First-principles data

compound, case, theory, remark, charge state of lowest formation energy for EF at the MoS2 monolayer VBM [e], charge state with the lowest formation energy for EF at the CBM of ML MoS2 [e]
O vacancy near the interface of an amorphous SiO2 layer on a MoS2 monolayer, "3.5 Å into the amorphous SiO2 from interface 2, at a site bonded to 2 Si", HSE06+D3(BJ), one site in one model; shallow levels aren't counted; includes a wider rearrangement of the stack, 2, 0.00